ZnSiCl$_6$ (R-3); r2SCAN+D3(BJ) (remark: doubtful: it includes the strain energy of another functional's geometry); ΔH$_f$ -1.17 eV per atom